DFT results

Calculations on β-cristobalite SiO$_2$ (I-42d) (+1% uniaxial strain along [001]) with DFT-PBE yield a hole mass (harmonic mean over directions) of 3.301 m_e.

With WC, we obtain for AlBP$_2$ (P3m1) a hole mass (harmonic mean over directions) of 0.411 m_e.

Calculations on HfSiC$_2$ (R3m) (on the lattice of TiSiC2) with DFT-PBE yield a hole mass (harmonic mean over directions) of 1.052 m_e.

Calculations on antifluorite Li$_2$Te with DFT-PBEsol yield a hole mass (harmonic mean over directions) of 0.449 m_e, a shear modulus (Hill average) of 18.77 GPa, a Young's modulus (Hill average) of 45.84 GPa, an elastic constant C11 of 48.21 GPa and an elastic constant C12 of 16.98 GPa.

Calculations on calcite-type ScBO$_3$ with GLLB-SC (remark: doubtful) yield a hole mass (harmonic mean over directions) of 2.309 m_e.

Calculations on antifluorite Li$_2$Se with r2SCAN+SOC yield a hole mass (harmonic mean over directions) of 0.604 m_e.

Calculations on SrGaSnH (P3m1) with PW91 yield a hole mass (harmonic mean over directions) of 0.046 m_e.

With GFN1-xTB (tight binding), we obtain for cubic diamond (C) (-2% biaxial strain in the (001) plane) a hole mass (harmonic mean over directions) of 0.408 m_e, an energy relative to the unstrained cell of 17.36 meV/atom and a mean in-plane stress, positive in tension of -25.70 GPa. When C (diamond, Fd-3m) is measured, the hole mass is 1.1 m_e (single crystal, 1e+16 carriers per cm³, 300 K, type IIb, p-type, optical).

With DFT-PBE, we obtain for ScGaN$_2$ (P3m1) (-1% biaxial strain in the (0001) plane) a hole mass (harmonic mean over directions) of 2.610 m_e.

Calculations on KYS2 (R-3m) with DFT-PBEsol yield a hole mass (harmonic mean over directions) of 0.537 m_e, a shear modulus (Hill average) of 30.25 GPa, a Young's modulus (Hill average) of 74.81 GPa, an elastic constant C11 of 97.18 GPa and an elastic constant C12 of 26.07 GPa.

Calculations on 2H-SnS2 (P-3m1) with LDA (VWN) yield a hole mass (harmonic mean over directions) of 0.622 m_e.

With DFT-r2SCAN, we obtain for NaN$_3$ (R-3m) (at 10 GPa) a hole mass (harmonic mean over directions) of 1.669 m_e.